## Fe3PtPdNi3 (P4mm), Ag substituting for Pd, 1 in 4
SOGGA11 results
remark: doubtful: it includes the strain energy of another functional's geometry
substitutional energy: 1.1 eV

## TiMoNi2Al4 (Pmm2, no. 25), neutral Mo-on-Ti antisite defect, calculated in a cell of 32 atoms
r2SCAN results
average nearest-neighbor outward relaxation at the defect site: -0.001 Å
maximum atomic displacement in the host lattice: 0.214 Å

## InAt3 (C2/m)
HSE06+D3 results
lattice constant a: 7.505 Å
lattice constant b: 13.01 Å
cell length c: 7.615 Å
ρ_calc: 7.002 g/cm^3
mean nearest-neighbor separation: 3.014 Å
conventional unit cell angle β: 108.2 °

## AgCuSnTe3 (P2_1/m, no. 11), neutral H interstitial defect, pure-element reservoirs, 24-atom supercell
r2SCAN+rVV10 results
remark: doubtful: it includes the strain energy of another functional's geometry
formation energy E_f: 0.4 eV